## bilayer of GaSe-type GaInTe2 (Te-In-Ga-Te from the bottom) on GaSe-type GaInTe2 (Te-Ga-In-Te from the bottom) sliding from AbbA BccB to AbbA CaaC stacking, stacking written from the bottom layer up, anion sites capitalized
LDA results
remark: not checked against measurements
2D elastic constant C11 of one layer: 55.7 N/m
2D elastic constant C12 of one layer: 13.8 N/m

## antiparallel bilayer CdBr2 sliding from AbC AcB to AbC BaC stacking, stacking written from the bottom layer up, anion sites capitalized
r2SCAN+rVV10 results
remark: not checked against measurements
2D elastic constant C11 of one layer: 32.0 N/m
2D elastic constant C12 of one layer: 10.7 N/m